We ran DFT-r2SCAN on orthorhombic PtNi [Pmmn, orthorhombic] (+2% [001] uniaxial strain) and found that its net magnetization is 0.63 μB per atom. Experimentally, unstrained PtNi (disordered, Fm-3m) has a saturation moment per atom of 0.25 μB (disordered, vibrating sample magnetometer).
When cubic PdIn2 [Fm-3m, cubic] is calculated with PET-OMat-S (machine-learned potential), the B_0 is 71 GPa.